DFT results

Within PBEsol, trigonal Hf2S2Se4V (space group P-3m1, no. 164) (+1.6% uniaxial strain along [0001]) is found to have an electronic DOS in a window of about ±0.2 eV centered on the Fermi energy of 0.226 states/eV per atom, a spin polarization near the Fermi level of 77.60 % and a highest spin moment of any atom of 1.485 μ_B.